Calculated properties

Within r2SCAN, the (10-1) Pr<sub>2</sub>CuSi<sub>2</sub> surface (C2/m) is found to have a specific surface energy of 1.11 J m-2. Within Boltzmann equation in the hybrid HSE06, with Tl's mass set to 27, TlSc<sub>3</sub>N<sub>2</sub> (P6<sub>3</sub>/mmc) (temperature: 300, mass of: Tl, mass: 27.0) is found to have a HSE06-BTE average phonon linewidth normalized by frequency at 300 K with mass substitution on one element of 0.64 %, an off-diagonal share of the phonon thermal conductivity at 300 K in an HSE06 BTE calculation with the mass of one atomic species changed of 0.95 %, a relative contribution of four-phonon processes to the scattering of heat-carrying modes at 300 K, from the HSE06 Boltzmann transport equation with the atomic mass of one element modified of 5.9 % and a 50% heat accumulation mean free path Λ<sub>50</sub> at 300 K from the Boltzmann transport equation (HSE06, mass substitution on one element) of 31.2 nm. stannite-type Cu<sub>2</sub>CdGeTe<sub>4</sub> (temperature: 300) was studied in r2SCAN+rVV10, where its lattice thermal conductivity κ<sub>L</sub> in the c direction at 300 K from the phonon BTE with the r2SCAN functional equals 4.37 W/m-K. chalcopyrite CuGaTe2 (I-42d) (temperature: 600, bands: hse06, carriers: holes, doping: 19) was studied in strained cells' levels (r2SCAN, without spin-orbit coupling), where its valence-band deformation potential equals 2.3 eV. TiTe<sub>5</sub> (Cmcm) was studied in r2SCAN, where its plasma frequency ω<sub>p</sub> along a equals 2.75 eV, its plasma frequency for light polarized along b equals 0.34 eV, its plasma frequency along the c axis equals 2.88 eV and its in-plane ⟨ω<sub>p</sub>⟩ (r2SCAN) equals 2.82 eV. Within r2SCAN+U, SrV<sub>2</sub>O<sub>6</sub> (strontium metavanadate) (Pnma) is found to have a four-phonon contribution to the total scattering rate of heat-carrying phonons at 300 K (BTE, r2SCAN+U) of 6.6 %. Within r2SCAN, MgCd<sub>2</sub>Te<sub>3</sub> (Cc) is found to have a κ<sub>ph</sub>,a (300 K, r2SCAN BTE) of 4.10 W/m-K, a b-axis κ<sub>l</sub> at T = 300 K obtained by solving the BTE with the r²SCAN functional of 3.99 W/m-K, a lattice thermal conductivity κ<sub>L</sub> in the c direction at 300 K from the phonon BTE with the r2SCAN functional of 3.99 W/m-K, a cutoff MFP giving half of the total lattice thermal conductivity at 300 K by the BTE with the r2SCAN meta-GGA of 186.9 nm, a lattice contribution to the thermal conductivity at 300 K (directional average, single isotope per element, r2SCAN + BTE) of 4.04 W/m-K and a four-phonon scattering fraction for heat-carrying modes at 300 K from the Boltzmann transport equation with r2SCAN of 21.9 %. HgGa<sub>4</sub>P<sub>4</sub>Se (R3m) (temperature: 300) was studied in Boltzmann equation in PET-MAD, on a structure that the potential relaxed and DFT didn't, where its MLIP-BTE fraction of phonon thermal conductivity arising from intermode tunneling at 300 K equals 1.49 %, its proportion of heat-carrying phonon scattering due to 4-phonon interactions at 300 K (Peierls-Boltzmann equation, machine-learning force field) equals 13.2 %, its Λ<sub>50</sub> at 300 K (phonon BTE, MLIP) equals 32.2 nm, its κ<sub>ph</sub>(300 K) along a from Boltzmann transport with a machine-learned force field equals 7.99 W/m-K, its κ<sub>ph</sub>,b (300 K, MLIP + BTE) equals 7.99 W/m-K and its c-axis lattice thermal conductivity at 300 K from the Boltzmann transport equation with a machine-learned potential equals 2.76 W/m-K. Within r2SCAN, the (010) Ca<sub>3</sub>Ag<sub>2</sub>Sn<sub>3</sub> surface (Cmcm) is found to have a vacuum work function of 3.24 eV. Sr<sub>2</sub>ZnS<sub>3</sub> (Pnma) (temperature: 300, mass of: Sr, mass: 137.3) was studied in Boltzmann equation in the hybrid HSE06, with Sr's mass set to 137.3, where its orientationally averaged κ<sub>ph</sub> at T = 300 K from the BTE with HSE06 force constants and an artificial mass for one element equals 1.60 W/m-K, its phonon thermal conductivity κ<sub>ph</sub> in the best heat-conducting direction at 300 K from HSE06 Boltzmann transport, with the mass of one atomic species altered equals 2.37 W/m-K, its HSE06 Boltzmann-transport lattice thermal conductivity κ<sub>l</sub> along the poorest-conducting direction at 300 K after mass substitution on one element equals 1.15 W/m-K, its phonon thermal conductivity anisotropy (highest/lowest direction) at 300 K from the Boltzmann equation in HSE06, with mass substitution on one element equals 2.06, its average κ<sub>L</sub> without isotope scattering at 300 K (HSE06 BTE, one element's mass modified) equals 1.62 W/m-K and its HSE06-BTE average phonon linewidth normalized by frequency at 300 K with mass substitution on one element equals 2.46 %. the (10-11) CrFe<sub>11</sub>Si<sub>4</sub> surface (R-3m) was studied in r2SCAN, where its vacuum work function equals 4.21 eV. Within r2SCAN, Pd2Ag2Al (I4/mmm) is found to have a ΔE<sub>f</sub> of -0.50 eV per atom. Ca2Ir3O8 (R-3m) (no spin) was studied in r2SCAN, where its average volume per atom equals 13.0 A^3/atom. calcite-type scandium borate was studied in G₀W₀@r2SCAN, with spin-orbit coupling where it matters, at 300 K, where its valence-band density of states mass from G₀W₀ equals 13.30 m0. Within r2SCAN, Zr<sub>4</sub>AlC<sub>3</sub> (P6<sub>3</sub>/mmc) is found to have a mass density of 5.81 g cm⁻³, an energy relative to competing phases of 16 meV/atom, a cohesive energy of the solid of 7.04 eV per atom and an electronic DOS g(E<sub>F</sub>) of 0.18 per eV per atom. BeSnAsP (Cc) was studied in G0W0 with spin-orbit coupling, where its computed energy gap equals 1.53 eV. Within r2SCAN, the (113) Ca<sub>3</sub>Bi<sub>4</sub> surface (Cmcm) (remark: perhaps lowered by a distortion) is found to have a specific surface energy of 0.39 J m-2. Within r2SCAN+U, Cu<sub>3</sub>Ta<sub>2</sub>O<sub>8</sub> (P-1) is found to have a mass density of 7.54 g cm⁻³ and an energy relative to competing phases of 23 meV/atom. Nb<sub>4</sub>GaC<sub>3</sub> (P6<sub>3</sub>/mmc) was studied in linear response in r2SCAN, where its electron-phonon coupling constant λ equals 0.41. Within r2SCAN, CaLa<sub>2</sub>Bi<sub>2</sub> (P4/mbm) is found to have a shear elastic modulus of 31 GPa and an E of 77 GPa. KSrN4 (C2/m) was studied in r2SCAN+rVV10, where its total magnetic moment per atom equals 0.00 Bohr magnetons per atom. ZrRu3B (Pm-3m) was studied in linear response in r2SCAN, where its electron-phonon coupling constant λ equals 0.23. Ag<sub>2</sub>Ga<sub>2</sub>SeS<sub>3</sub> (C2) (temperature: 300, mass of: Se, mass: 32.1) was studied in Boltzmann equation in r2SCAN+rVV10, with Se's mass set to 32.1, where its relative coherence contribution to the lattice thermal conductivity at 300 K (BTE, r2SCAN, one element's mass changed) equals 17.96 %, its four-phonon scattering fraction for heat-carrying modes at 300 K from the Boltzmann transport equation with r2SCAN and an altered atomic mass for one element equals 27.7 %, its κ-weighted median phonon MFP at 300 K with mass substitution on one element (Boltzmann transport, r2SCAN meta-GGA) equals 3.9 nm, its BTE-calculated LTC along the a axis at 300 K using r2SCAN with one element assigned a different mass equals 0.71 W/m-K, its r2SCAN lattice thermal conductivity κ<sub>lat</sub> in the b direction at 300 K from the Boltzmann transport equation with one element's mass altered equals 0.68 W/m-K and its lattice thermal conductivity along the c axis at 300 K (BTE, r2SCAN, one element's mass modified) equals 0.75 W/m-K. Mg3MnTe4 (P-3m1) was studied in HSE06, where its computed minimum direct band gap equals 1.74 eV.